Simulation summary

With r2SCAN+U, we obtain for the scandium titanium vanadium oxide Sc₂TiVO₆ [No. 146] (temperature: 600 K) a frequency below which heat is carried (50%) of 85 cm-1 and a frequency below which heat is carried (90%) of 217 cm-1.